DFT results

AlN [P6_3mc], cleavage along a (10-10) plane doped with Se at N sites, wurtzite structure, 1.62 Se per nm² or 1 per 4 primitive cells of the plane, neutral cell, cut between atomic planes 1.79 Å apart, with Al and N outermost on both sides, with Se in the crystal before cleaving by DFT (r2SCAN) → Bader charge on Se -1.63 e, minimum Se-Al distance 2.278 Å, local magnetic moment on Se 0.00 μB, length increase ΔL perpendicular to the sheet 0.15 Å
zinc-blende ZnSe [F-43m], As on Se's site, charge -1, atom: Se with 4 Zn at 2.43 to 2.49 Å, 4.0 Å from the defect by DFT (r2SCAN) → ground-state partial charge on selenium from Bader analysis -0.80 e, defect-induced change in the Bader charge on selenium 0.00 e